Computed values

HSE06 on r²SCAN geometries gives an O atom (bonded to 3 In and 1 Zn; 3.52 Å from the defect) at an O vacancy (charge +2; the missing O was bonded to 2 In and 1 Ga; nearest metals Ga at 2.1 Å, In at 2.4 Å, In at 2.8 Å, Ga at 3.5 Å and In at 3.8 Å) in InGaZnO4 (amorphous, quench rate = 270 K/ps) (remark: such values missed their lab check; a learned potential made the glass; includes a lasting rearrangement of the glass) a quadrupole coupling C_Q of ¹⁷O of -3.19 MHz.